| Formula | Case | Functional | Remark | Distance from surface F to the bonded Zr atom of the adsorbate [angstrom] |
|---|---|---|---|---|
| α-cristobalite SiO2(101) with 4.9 F per nm² | surface F atom (bonded to Zr of the adsorbate; 0.4 Å above the adsorbate-free surface's top heavy atom) beside reacted Zr(NMe2)4 (split into C6H18FN3Zr (with F from the slab, on O and Si) and C2H6N (on Si)), coverage 0.61 per nm² | r2SCAN+rVV10 | other products may be lower | 1.94 |